Computed values

[r²SCAN] Mn_Sc substitutional defect at the Σ11 (113)/[11̄0] symmetric tilt GB in L1₂ Al₃Sc, number of solute atoms per unit GB area = 0.9 nm⁻²: minimum Mn–Al separation = 2.64 Å, minimum Mn–Sc separation = 2.93 Å, Bader charge of the Mn solute = -0.33 e, expansion normal to the boundary relative to the clean boundary = -0.05 Å, magnetic moment of the Mn impurity = 3.40 μB